Simulation summary

BLYP gives a 2D sheet of ordered HfSe$_{0.75}$S$_{1.25}$ (#8) (thickness of 2 layers) (remark: doubtful) an ionization potential (IP) of 5.6 eV.

DFT (PBE) predicts that ordered CrMo$_{0.25}$W$_{0.75}$N$_2$ (#164) (remark: doubtful: the cell and its end members may not have kept one structure) has a ΔH$_{mix}$ relative to CrMoN$_2$ (P$\bar{3}$m1) and CrWN$_2$ (P$\bar{3}$m1) of -1.917 meV atom⁻¹.